We ran r2SCAN+rVV10 on melt-quenched amorphous (Nb2O5)0.429(TiO2)0.271(HfO2)0.186(ZrO2)0.114 (remark: a learned potential made the glass) and found that its Born effective charge averaged over Hf atoms is 5.65 e, its Born effective charge averaged over Nb atoms is 6.18 e, its Born effective charge averaged over O atoms is -2.54 e, its Born effective charge averaged over Ti atoms is 4.96 e and its Born effective charge averaged over Zr atoms is 5.57 e.
When amorphous Al70Hf22Si8 oxynitride with 34% N is calculated with r2SCAN+rVV10 (remark: a learned potential made the glass), the Cahill-Pohl minimum thermal conductivity at 300 K is 1.3 W/m·K, the high-temperature limit of the Cahill-Pohl minimum thermal conductivity is 1.5 W/m·K, the longitudinal sound speed cL is 6.70 km s⁻¹ and the shear sound velocity is 3.64 km s⁻¹.